First-principles data

[optB88-vdW] Hf4CuSi in P4/mcc, neutral O_i center, 24-site supercell, all Δμ = 0 relative to the elemental phases (remark: doubtful: it includes the strain energy of another functional's geometry): defect formation energy = -4.62 eV
[HSE] Zr2GaSb3 in P-4m2, neutral V_Sb center (9-fold site), 24-site supercell, all Δμ = 0 relative to the elemental phases (remark: doubtful: it includes the strain energy of another functional's geometry): defect formation energy = 2.96 eV
[r²SCAN] Hf3CrAl2C2 in P3m1, B_C center (next to 3 Cr and 3 Hf), substitution level 1/8: lattice constant a = 3.204 Å, lattice constant c = 13.92 Å, mean distance from the doped site to its 6 nearest neighbours = 2.216 Å, change in volume per atom = 0.081 %
[HSE] Ti4FeZn in P4/mmm, (110) surface plane, 10.4 Å thick layer: work function = 4.24 eV